Calculated properties

DFT (r2SCAN) gives SnTi3O7 [P-1] a density of 4.68 g/cm³, an energy above competing phases of 33 meV/atom and a cohesive energy of 6.32 eV/atom.